With r²SCAN on r²SCAN+rVV10 geometries, we obtain for a Cl atom (in AlCl2; bonded to Al; accepting an H bond from O) of reacted AlCl3 (split into AlCl2 (on O) and Cl (on Si)) on dehydrated amorphous SiO2 surface exposing strained silicon atoms and bearing 1.4 free OH groups per square nanometer (surface coverage 0.69 nm⁻²) (remark: one small patch, and a learned potential made the glass; the surface is metastable, as it has a lower form; other products may be lower) a Bader charge of Cl (ground state) of -0.79 e, a Bader charge of Cl (with the core hole, counting its charge) of 0.03 e and an adsorbate's gain of Bader electrons with the core hole (which overstates the charge transfer) of 0.13.